Simulation summary

crystal  symmetry  method  relative increase in electrical resistivity with temperature at 300 K [% per K]  electrical resistivity at 77 K [μΩ·cm]  8 nm wire resistivity at 300 K along the best of three axes [μΩ·cm]  current-weighted MFP at 300 K [nm]  Drude relaxation time at 300 K [fs]  electronic thermal conductivity from the Wiedemann–Franz law at 300 K [W/(m K)]
Ga₄Ti₂Zr  I4/mmm  DFT-r2SCAN  0.37  5.6  29  4.1  8.9  21
Ca3Ir4Ge4  I-43m  PBEsol+SOC  0.35  35  240  2.6  6.6  3.8
Ir₃ZrCa₂  P6₃/mmc  PBEsol+SOC  0.34  37  190  1.6  4.1  4.2
Sn₄La₁₀O₃  I4/mmm  DFT-r2SCAN  0.35  17  72  2.3  5.7  8.7
RhTh  Cmcm  DFT-r2SCAN  0.34  2.9  20  9.0  12  53
MoPr₂C₂  P4₂/mnm  DFT-r2SCAN  0.43  12  110  3.0  9.7  6.5
CoNbSi  Pnma  DFT-r2SCAN  0.40  4.4  78  11  39  15
L12 Cu₃Pd  -  DFT-r2SCAN  0.36  0.41  12  33  34  270
Ir₃VY₂  R3̄m  DFT-r2SCAN  0.37  2.5  23  7.4  13  43
orthorhombic rhodium monogermanide  -  DFT-r2SCAN  0.35  7.8  26  3.7  6.8  18
Sc4Sb3Se  Cmmm  PBEsol+SOC  0.37  3.1  37  11  17  33
TaO  Pm-3m  DFT-r2SCAN  0.38  2.9  38  6.6  8.3  36